DFT results

CH3CH2CH2* → CH3CHCH2* + H* on Al/Cu-terminated η2-CuAl(001) (axes b < c < a) | harmonic transition-state theory on optB88-vdW//rev-vdW-DF2 (remark: the same calculation in rev-vdW-DF2 missed its lab check on barriers) | log10 of the forward rate constant in s⁻¹ (200 °C): 2.4 | log10 of the forward rate constant in s⁻¹ (300 °C): 4.2 | log10 of the forward rate constant in s⁻¹ (400 °C): 5.6 | log10 of the backward rate constant in s⁻¹ (300 °C, per site at unit coverages): 4.5
SiO2/Si(110) interface, Si atom (bonded to 4 Si at 2.34 to 2.36 Å; 3.8 Å from the defect's centre; 6.5 Å into the Si from the other interface) at a Si vacancy (charge -1; spin moment 1 μB; 8.6 Å into the Si from the interface) in a stack | HSE06 ΔSCF (remark: atoms' shifts narrowly missed their lab check; one small model of the interface; the mean of any spin-split line; the frozen core made Si's shifts 12% too large in test molecules) | core-level Si 2p binding-energy shift (relative to the mean line inside the Si without the defect): -0.45 eV
GaSb (F-43m) with 6.25% of the Ga atoms replaced by Cd (1.1×10²¹ cm⁻³), periodic array of neutral dopants, at the undoped r2SCAN+rVV10 lattice, site symmetry -43m | DFT (r2SCAN) (remark: not checked against measurements) | mean nearest-neighbor distance of Cd: 2.735 Å | displacement of Cd from the lattice site: 0.00 Å | mean nearest-neighbor distance of the replaced atom in the undoped host: 2.643 Å
4H-SiC(0001), with one OH on each top Si atom, band of the Si-O stretch of OH bonded to Si (mixed with the rock of CH3 bonded to Si; 2 modes per cell) at the reacting site after the step O-H* + SiMe3(NMe2) → O-SiMe3* + HNMe2, 1.0 nm² cell | DFT-PBEsol (remark: not checked against measurements; an idealized termination; the product may have lower forms) | infrared intensity (per cell, field normal to the surface): 36 km/mol